Q: What does DFT (r2SCAN) give for the (221) face of Mg2Ni2Ga (C2/c, no. 15) (spin polarisation off)?
A: The surface energy γ is 1.44 J/m2.

Q: What does DFT (r2SCAN) give for the (20-1) face of yttrium oxyorthogermanate (C2/c, no. 15)?
A: The surface energy γ is 1.03 J/m2.

Q: What does r2SCAN+rVV10 give for the (013) face of Mg6GaGe2 (Immm, no. 71)?
A: The surface energy γ is 0.79 J/m2.

Task: estimate the DFT (r2SCAN) result for the (331) face of Ni2InO4 (Fd-3m, no. 227).
Answer: surface energy γ 1.40 J/m2

Task: estimate the DFT (r2SCAN) result for the (111) face of Mg5Ag3 (I4/mcm, no. 140).
Answer: surface energy γ 0.93 J/m2

Q: What does DFT (r2SCAN) give for the (100) face of Pd3CdH (Pm-3m, no. 221)?
A: The surface energy γ is 1.31 J/m2.

Task: estimate the r2SCAN+rVV10 result for the (10-13) face of CaCdSeS (P3m1, no. 156).
Answer: surface energy γ 0.57 J/m2

Task: estimate the r2SCAN+rVV10 result for the (0001) face of barium copper tin sulfide (P3_121, no. 152).
Answer: surface energy γ 0.66 J/m2

Q: What does DFT (r2SCAN) give for the (100) surface of LaIrGe2 (Cmcm)?
A: The surface energy γ is 1.37 J/m2.

Task: estimate the DFT (r2SCAN) result for the (001) face of CaBiTaO5 (Pbca, no. 61).
Answer: surface energy γ 0.68 J/m2

Task: estimate the DFT (r2SCAN) result for the (130) surface of BaNb2O6 (C2221).
Answer: surface energy γ 1.00 J/m2

Task: estimate the r2SCAN+rVV10 result for the (411) surface of K3BaNb4O12 (Im-3m).
Answer: surface energy γ 1.23 J/m2

Task: estimate the DFT (r2SCAN) result for the (310) face of Lu2ZnSe4 (Fd-3m, no. 227).
Answer: surface energy γ 0.67 J/m2

Task: estimate the DFT (r2SCAN) result for the (001) face of Zr2Ti2C3 (C2/m, no. 12).
Answer: surface energy γ 2.15 J/m2

Q: What does DFT (r2SCAN) give for the (110) surface of Zr8O3N2 (C2/m)?
A: The surface energy γ is 1.85 J/m2.

Q: What does DFT (r2SCAN) give for the (001) face of orthorhombic dicobalt phosphide?
A: The surface energy γ is 2.00 J/m2.

Q: What does DFT (r2SCAN) give for the (0001) face of Y2MgZn3 (P-3m1, no. 164)?
A: The surface energy γ is 1.19 J/m2.

Task: estimate the DFT (r2SCAN) result for the (111) face of Mg3Cu4Al2 (C2/m, no. 12).
Answer: surface energy γ 1.41 J/m2

Q: What does DFT (r2SCAN) give for the (10-10) face of LuCuO2 (P6_3/mmc, no. 194)?
A: The surface energy γ is 0.93 J/m2.

Q: What does r2SCAN+rVV10 give for the (110) face of chalcopyrite copper gallium ditelluride?
A: The surface energy γ is 0.50 J/m2.

Task: estimate the r2SCAN+U+rVV10 result for the (0001) face of Hg3TiS2F6 (P-3m1, no. 164) (remark: may be polar).
Answer: surface energy γ 0.42 J/m2

Q: What does DFT (r2SCAN) give for the (111) face of Nb11W5 (Pm-3m, no. 221)?
A: The surface energy γ is 2.90 J/m2.

Q: What does DFT (r2SCAN) give for the (071) face of Pd3Au2H (Imm2, no. 44)?
A: The surface energy γ is 1.23 J/m2.

Task: estimate the DFT (r2SCAN) result for the (211) surface of Pb2ZrTiO6 (P4mm).
Answer: surface energy γ 0.96 J/m2

Task: estimate the DFT (r2SCAN) result for the (0001) face of Mg2IrCu3 (R-3m, no. 166).
Answer: surface energy γ 1.53 J/m2

Task: estimate the DFT (r2SCAN) result for the (20-1) face of brezinaite (Cr3S4) (C2/m, no. 12).
Answer: surface energy γ 0.51 J/m2

Q: What does DFT (r2SCAN) give for the (100) face of Tc8Rh (I4/mmm, no. 139)?
A: The surface energy γ is 2.66 J/m2.

Task: estimate the DFT (r2SCAN) result for the (11-20) face of Ca9Sn3O2 (P-3m1, no. 164).
Answer: surface energy γ 0.81 J/m2

Q: What does r2SCAN+rVV10 give for the (201) surface of Sb2I2F11 (C2) (remark: perhaps lowered by a distortion)?
A: The surface energy γ is 0.22 J/m2.

Q: What does r2SCAN+rVV10 give for the (110) face of CuS2Br6 (P-1, no. 2)?
A: The surface energy γ is 0.21 J/m2.

Task: estimate the r2SCAN+rVV10 result for the (11-20) face of InSb3S6 (R3m, no. 160).
Answer: surface energy γ 0.46 J/m2

Q: What does r2SCAN+rVV10 give for the (001) surface of Sr2AlSbO6 (I4/m)?
A: The surface energy γ is 1.61 J/m2.